Crystal; System; Functional; Remark; ω_harm [cm^-1]
OH-terminated α-cristobalite SiO2(101) with 4.9 single Si-OH groups per nm²; gain peak (mostly the antisymmetric N-C stretch of CH3 bonded to N) in the infrared difference spectrum (after less before, reacting groups only, field normal to the surface, 20 cm-1 line width) of the step Zr-O-H* + Hf(NMe2)4 → Zr-O-Hf(NMe2)3* + HNMe2 (earlier: ZrCl4 binds at O-H and loses Cl as HCl, then H2O replaces the grafted group's Cl with OH, releasing HCl (three times)), 1.6 nm² supercell; r2SCAN+rVV10; "such values missed their lab check in r2SCAN+rVV10; the product may have lower forms"; 1177